bulk polar (Pca21) Hf0.5Zr0.5O2, ordered alloy, at +1% biaxial strain in its (001) plane
functional: PBEsol on r2SCAN+rVV10 geometries
remark: not checked against measurements
optical permittivity normal to (001): 5.21

product adduct in the gas-phase ligand-exchange reaction of SiHCl₃ with Al(CH₃)₃ to give SiHCl₂CH₃ and Al(CH₃)₂Cl, spin multiplicity 1
functional: ωB97X-D3(BJ)
entropy at 298 K and 1 bar relative to the separated reactants: -158.1 J/(mol K)
Cl-Al distance (additional bond between the two reactants): 2.54 Å
Cl-Al Mayer bond order (additional bond between the two reactants): 0.33
total Hirshfeld charge on the first reactant's atoms: -0.03 e

180° domain wall on the (112̄0) plane in wurtzite Zn₀.₈₃₃Mg₀.₁₆₇O, {11-20} inversion domain boundary, 240 sites, one random draw of the alloy disorder
functional: r2SCAN+rVV10
mean bond length of Zn (inside a domain): 1.969 Å
mean bond length of Mg (inside a domain): 1.959 Å
mean bond length of Zn (at the wall): 1.968 Å
mean bond length of Mg (at the wall): 1.956 Å

dissociative ionization of gaseous ZnCl₂(NH₃) to ZnCl₂⁺ + NH₃ + 2e⁻ by electron impact
functional: ωB97M-V//ωB97X-D3(BJ)
remark: not checked against measurements
thermochemical threshold energy at 0 K: 12.58 eV